DFT results

When Fe on Ga's site with added H near the interface of Si3N4 on the polar faces of GaN (3.2 Å into the GaN from interface 1, the Ga face, (0001), of GaN against Si3N4) is calculated with HSE06 (remark: one site in one model; its depth differs with its charge; this method missed its lab check), the a_iso (57Fe, atom with the most spin, q = -1) is -35.4 MHz.